Simulation summary

At the PBEsol ΔSCF on r²SCAN+rVV10 geometries level, a surface Al atom (bonded to 3 O, and to Cl of the adsorbate; 0.1 Å below the adsorbate-free surface's top heavy atom) beside reacted SiH2Cl2 (split into ClH2Si (on O) and Cl (on Al)) on bare non-crystalline Al2O3 (areal coverage of 0.90 per square nanometer) (remark: its lab check passed, but had no case like this; one small patch, and a learned potential made the glass; other products may be lower) shows a core-level Al 2p3/2 binding-energy shift (relative to the substrate's own line) of -0.05 eV. According to r²SCAN ΔSCF on r²SCAN+rVV10 geometries, a surface Al atom (bonded to 3 N, and to C of the adsorbate; 1.9 Å below the adsorbate-free surface's top heavy atom) beside intact adsorbed SiMe3(NMe2) on AlN (0001) face with adsorbed fluorine (F/top-layer Al atomic ratio = 0.75) (areal coverage of 1.00 per square nanometer) (remark: its lab check passed, but had no case like this; the slab has an unscreened polarization field; the slab's own field lowers the top's lines by roughly 0.55 eV against the substrate's; a bond of the surface opens) has a core-level Al 2p3/2 binding-energy shift (relative to the substrate's own line) of 0.31 eV and an initial-state part of the Al 2p3/2 shift (relative to the substrate's own line) of 0.25 eV. According to HSE06 ΔSCF on r²SCAN+rVV10 geometries, an Al atom (bonded to 2 C, and to N of the surface) of intact adsorbed AlMe3 on bare (10-10) face of GaN (areal coverage of 1.01 per square nanometer) (remark: not checked against measurements; partly dissociated, with a bond stretched by over 18%; at best metastable, as a reacted form is lower) has a core-level Al 2p3/2 binding-energy shift (relative to Al bonded to 3 C in gaseous AlMe3) of -0.81 eV.